First-principles data

Q: What does r2SCAN+rVV10 give for the reaction O-InMe2* + O3 → O-InMe(OOOMe)* (oxidant's insertion; following O-H* + InMe3 → O-InMe2* + CH4; the grafted In is bonded to one O and one OH of the surface) on α-cristobalite SiO2(101) terminated by 4.9 non-geminal single silanol groups per nm² (A = 1.63 nm² per surface cell)?
A: The length of the newly formed In-O bond in the product is 2.13 Å and the length of the newly formed C-O bond in the product is 1.44 Å.

Task: estimate the r2SCAN+rVV10 result for the reaction O-InMe(dmp)* + H2O → O-In(OH)(dmp)* + CH4 (co-reactant's ligand exchange; following O-H* + InMe2(dmp) → O-InMe(dmp)* + CH4; the grafted In is bonded to two O of the surface; dmp = 3-dimethylaminopropyl) on a-InGaZnO4 (6.9 OH/nm²) (in-plane supercell area of 1.16 nm²) (remark: one patch of a glass that a learned potential made).
Answer: new In-O bond length in the product 2.01 Å